| compound | space group | system | functional | remark | surface formation energy [J/m2] |
|---|---|---|---|---|---|
| Au5Ag2 | C2/c | (110) surface, 9.3 Å film | SG4 | doubtful: it includes the strain energy of another functional's geometry | 1.18 |
| Sr2TiO3F2 | P4/nmm | (100) surface, 9.4 Å film | HSE12s | doubtful: it includes the strain energy of another functional's geometry | 0.71 |
| Cu2Ag7 | No. 2 | (100) surface, 4.8 Å thick film | MEAM (force field) | doubtful: a label or description may not fit the structure that was computed | 0.95 |
| rocksalt RuH | - | (001) surface, 11.9 Å thick film | PBEsol | - | 2.04 |
| TiTe4 | No. 124 | (110) surface, 18.2 Å thick film | r²SCAN+SOC | doubtful: it includes the strain energy of another functional's geometry | 0.14 |
| Y5RhPd4 | P4/mmm | (110) surface, 4.9 Å film | HSE06 | doubtful: it includes the strain energy of another functional's geometry | 1.01 |
| RbSb | No. 19 | (001) surface, 19.1 Å thick film | optB86b-vdW | doubtful: it includes the strain energy of another functional's geometry | 0.24 |
| Cd3ZnS3Se | Cm | (010) surface, 6.1 Å film | HISS | doubtful: it includes the strain energy of another functional's geometry | 0.40 |
| AgSr4 | No. 43 | (010) surface, 11.3 Å thick film | LDA | doubtful: it includes the strain energy of another functional's geometry | 0.51 |
| ScNbPt2Sn2 | Pmn21 | (100) surface, 8.8 Å film | PET-OMat-S+D3(BJ) (machine-learned potential) | - | 1.99 |
| Al3PdCo2 | No. 123 | (110) surface, 7.9 Å thick film | SevenNet-l3i5 (machine-learned potential) | - | 1.55 |
| GaIn4PSb4 | No. 8 | (010) surface, 8.9 Å thick film | r²SCAN+D3(BJ) | - | 0.58 |